Task: estimate the r2SCAN result for Tl3Sc2CrS6 [#12].
Answer: m*_DOS (electrons) 4.4 m₀, effective DOS Nc (T = 300 K) 2.3e+20 cm⁻³, energy distance to the next-lowest conduction band with the same spin orientation 0.03 eV, hole effective mass 0.40 m₀, hole DOS mass mdh 0.53 m₀ and effective density of states at the valence band edge at 300 K 9.8e+18 cm⁻³

Task: estimate the r2SCAN result for Sr2Pd6Ge3 [#189].
Answer: average Bader volume of Sr 17.5 Å^3, average Bader volume of Pd 20.6 Å^3 and average Bader volume of Ge 18.3 Å^3

Task: estimate the r2SCAN result for AgAl2O2(AsO4) [#15].
Answer: electron mass 14° off the ab-plane normal 0.40 m₀, b-axis electron effective mass 0.46 m₀ and electron effective mass me* at 14° from a 0.48 m₀

Q: What does r2SCAN+U give for BiNi2BP2O10 [#11]?
A: The effective mass of electrons is 31.00 m₀.

Q: What does r2SCAN+rVV10 give for Rb2NiCrS4 [#70]?
A: The Ni local moment is 0.31 Bohr magnetons and the Cr local moment is -0.38 Bohr magnetons.

Task: estimate the r2SCAN+rVV10 result for LaRhBi2 [#139].
Answer: mean net atomic charge of La from Bader analysis 1.50 e, mean net atomic charge of Rh from Bader analysis -0.71 e and mean net atomic charge of Bi from Bader analysis -0.39 e

Q: What does r2SCAN give for Mg8Rh2Ag [#12]?
A: The Rh-4d N(EF) per eV per Rh atom is 0.29 and the Ag-4d N(EF) per eV per Ag atom is 0.030.

Task: estimate the r2SCAN result for alpha-Ta3P.
Answer: calculated bandgap energy 0.0 eV